Relaxed structures from a DFT study of the gas-phase protolysis Nb(N(CH3)2)5 + CH3OH → Nb(N(CH3)2)4(CH3O) + HN(CH3)2

They can include metastable forms and fragments. Learned potentials proposed many of the starting structures.

A free molecule (9 C, 27 H, 4 N, 1 Nb and 1 O atoms, singlet), relaxed in ωB97X-D3(BJ):
42
pbc="F F F"
Nb 0.139 -0.147 0.18
C 0.93 2.798 0.398
H -0.167 2.877 0.353
H 1.263 3.233 1.36
H 1.346 3.427 -0.412
N 1.341 1.417 0.276
C 2.777 1.22 0.266
H 3.252 1.731 -0.595
H 3.245 1.61 1.19
H 3.016 0.147 0.2
C 0.961 -2.043 -2.095
H 0.815 -1.106 -2.645
H 2.007 -2.374 -2.252
H 0.305 -2.816 -2.541
N 0.68 -1.868 -0.68
C 0.915 -3.109 0.043
H 1.966 -3.441 -0.067
H 0.27 -3.918 -0.352
H 0.716 -2.981 1.113
C -2.166 -1.123 1.855
H -3.009 -1.642 1.359
H -1.379 -1.86 2.062
H -2.539 -0.74 2.825
N -1.653 -0.044 1.028
C -2.644 0.991 0.806
H -2.249 1.77 0.141
H -2.939 1.465 1.762
H -3.563 0.581 0.342
C -1.81 0.014 -2.128
H -2.248 -0.724 -1.441
H -1.593 -0.502 -3.083
H -2.576 0.786 -2.34
N -0.603 0.597 -1.562
C -0.041 1.565 -2.481
H 0.139 1.113 -3.477
H -0.723 2.424 -2.641
H 0.918 1.943 -2.107
C 0.984 -0.239 3.105
H -0.02 -0.047 3.533
H 1.548 -0.866 3.819
H 1.498 0.739 3.024
O 0.893 -0.861 1.859

The products' complex (11 C, 34 H, 5 N, 1 Nb and 1 O atoms, singlet), relaxed in ωB97X-D3(BJ):
52
pbc="F F F"
Nb -0.042 0.022 0.2
C -1.333 -1.835 -2.402
H -2.193 -1.199 -2.169
H -1.694 -2.818 -2.756
H -0.762 -1.367 -3.215
N -0.487 -1.967 -1.213
C 0.624 -2.896 -1.44
H 1.111 -3.117 -0.485
H 0.279 -3.842 -1.897
H 1.368 -2.438 -2.108
C 2.658 -1.516 0.878
H 3.345 -2.019 0.167
H 3.282 -1.19 1.736
H 1.94 -2.26 1.244
N 1.979 -0.397 0.256
C 2.983 0.528 -0.243
H 3.675 0.838 0.567
H 3.609 0.071 -1.035
H 2.519 1.437 -0.646
C -2.986 -0.163 1.086
H -2.443 -0.677 1.888
H -3.755 -0.861 0.695
H -3.533 0.692 1.534
N -2.081 0.269 0.036
C -2.833 0.943 -1.002
H -3.252 1.909 -0.648
H -2.202 1.144 -1.876
H -3.699 0.336 -1.336
C 0.948 0.641 -2.701
H 0.286 0.701 -3.588
H 1.305 -0.391 -2.599
H 1.83 1.276 -2.916
N 0.278 1.07 -1.495
C -0.015 2.492 -1.542
H -0.589 2.81 -0.663
H 0.919 3.091 -1.571
H -0.603 2.76 -2.443
C -0.978 2.358 1.976
H -0.597 3.397 1.948
H -1.341 2.172 3.006
H -1.828 2.281 1.29
N 0.074 1.421 1.61
C 1.219 1.621 2.489
H 1.631 2.641 2.375
H 0.923 1.503 3.55
H 2.01 0.897 2.269
C -0.095 -1.605 2.768
H -0.775 -0.904 3.288
H -0.295 -2.623 3.15
H 0.936 -1.331 3.059
O -0.277 -1.564 1.378
H -1.047 -2.343 -0.453
